Calculated properties

## CsB2PO6 (No. 15), (1 0 0) face
r2SCAN results
remark: may be polar
surface energy: 1.1 J m⁻²

## Sn3O4 (P42/mbc), temperature: 300
Boltzmann equation in r2SCAN results
average lattice thermal conductivity at 300 K from the Boltzmann transport equation with r2SCAN: 7.11 W m-1 K-1
lowest directional κL at 300 K (r2SCAN, phonon BTE): 5.33 W m-1 K-1
max-to-min anisotropy ratio of the phonon thermal conductivity at 300 K from r²SCAN BTE calculations: 2.00
average frequency-normalised phonon linewidth at 300 K (Boltzmann transport, r2SCAN): 1.67 %
wave-like tunneling fraction of the lattice thermal conductivity at 300 K from the Boltzmann transport equation with r2SCAN: 4.29 %

## Ni3CoO4 (No. 221)
r2SCAN+U results
calculated energy band gap: 3.0 eV

## Ti3Ta2N4 (No. 164)
r2SCAN results
spectral bandwidth of optical hyperbolicity: 0.00 eV
CIE 1976 a,b chroma: 12
color coordinate L*: 77
CIE a*: 4
CIELAB yellow-blue coordinate b*: 11
lowest principal plasma energy: 5.13 eV

## Ba3Mg2Cd4As6 (I4/mmm), carriers: both
HSE06 results
min[E_VB1(k) − E_VB2(k)] for the top two valence bands near the VBM (HSE06): 0.31 eV
HSE06 contrast between electron and hole directions: 91.9
larger of the average electron and hole effective masses in HSE06: 0.52 m_e

## NbMoO4 (P2/c)
r2SCAN+U results
calculated EP at the smallest direct gap: 0.08 eV
calculated blueshift of the optical absorption onset from the electronic band gap: 0.30 eV
optical anisotropy Δn (589 nm): 0.186
n(589 nm): 2.76

## W4Re3CN2 (P-6m2)
r2SCAN results
E_form: -0.2 eV per atom

## monoclinic GaTe (C2/m)
strained cells' stresses (r2SCAN+rVV10) results
input longitudinal modulus for the AMSET calculation: 44 GPa

## Ni7BeGe4 (Pm)
r2SCAN results
net spin moment: 0.0 μB per atom

## KLiBaMgP2 (No. 51)
r2SCAN results
E_form: -0.8 eV per atom

## Hf2ZrMoO (No. 123)
PBEsol results
D_calc: 11.44 g cm⁻³
decomposition energy (negative if stable): 40 meV atom⁻¹
DOS(EF): 0.80 per eV per atom

## PbBi6O12 (No. 1)
r2SCAN results
E_form: -1.1 eV per atom

## Zr6ON2 (No. 58), (1 2 0) face
r2SCAN results
surface energy: 1.8 J m⁻²

## MnHg2In4Sn2 (P2/m)
r2SCAN results
D_calc: 8.36 g cm⁻³
decomposition energy (negative if stable): 39 meV atom⁻¹
cohesive energy: 2.24 eV per atom
DOS(EF): 0.42 per eV per atom

## K3Ba4AgZr4Nb4O24 (No. 215), temperature: 300
r2SCAN results
lattice thermal conductivity along [001] at 300 K obtained by solving the BTE with r2SCAN force constants: 3.90 W m-1 K-1

## BeGa2GeN4 (No. 7)
HSE06 results
calculated energy band gap: 4.1 eV

## Hf4Ta8BiSb2As (No. 25)
r2SCAN results
atomic volume: 20 Å3/atom

## strontium pernitride (No. 139)
r2SCAN+rVV10 results
E_form: -0.7 eV per atom

## Cs3YBi2 (Ibam)
r2SCAN results
electronic part of the relative permittivity at the r²SCAN level: 5.84

## SiAs2O7 (No. 176)
r2SCAN results
CBM effective mass: 0.56 m_e

## CaLaMg2Au3Te2 (No. 129)
r2SCAN results
net spin moment: 0.0 μB per atom

## SrCu2SiTe4 (No. 121), temperature: 600, bands: hse06, carriers: electrons, doping: 19
phonons at Γ and the response to a field (r2SCAN) results
static dielectric constant used in AMSET: 12.5
effective polar phonon energy: 16 meV

## Hf3ZrNb2Al2 (No. 47)
r2SCAN results
atomic volume: 19 Å3/atom

## MgBe2S3 (No. 160)
r2SCAN+rVV10 results
net spin moment: 0.0 μB per atom

## V7Fe9Sb8 (F-43m), (110) surface
r2SCAN results
surface energy: 1.4 J m⁻²

## MgSn2O5 (No. 2), wavelength: 266, thickness: 1000, diameter: 30, bias: 2, gap: HSE06, bands: semilocal
a photodiode's simulation (drift-diffusion, with HSE06's gap and AMSET on r2SCAN's bands) results
photodiode 3 dB bandwidth: 17.74 GHz
QE at 266 nm: 100 %
bandwidth-efficiency product (BEP): 17.71 GHz
photodiode saturation current density: 2017.2 A/cm²

## Bi3SbS6 (No. 166), temperature: 900, bands: hse06, carriers: holes, doping: 19
phonons at Γ and the response to a field (r2SCAN+rVV10) results
static dielectric constant used in AMSET: 75.3
effective polar phonon energy: 28 meV

## NdAl2C2 (P-3m1)
r2SCAN results
atomic volume: 14 Å3/atom

## Mg6GaSi2 (No. 164), (01-12) face
r2SCAN results
surface energy: 0.8 J m⁻²

## BaZn3O4 (Cmc21)
r2SCAN results
hydrostatic charge constant (dh): 20.5 pC/N
minimum principal strain per unit electric field along the polar axis: -18.1 pC/N
largest shear piezoelectric strain constant: 50.0 pC/N
max. thickness-shear k²: 37.3 %

## As2Te2Se (No. 4)
r2SCAN+rVV10 results
modulus of rigidity (G): 13 GPa
Young's modulus (Y): 32 GPa

## polonium(IV) oxide (No. 205)
r2SCAN results
modulus of rigidity (G): 72 GPa
Young's modulus (Y): 190 GPa